DFT results

r2SCAN predicts that the MgRh/CdS(10-10) interface has an interface energy per unit area of 0.05 J/m2.

r2SCAN gives the Au2Ga/GaP(001) interface an interface energy per unit area of 0.52 J/m2.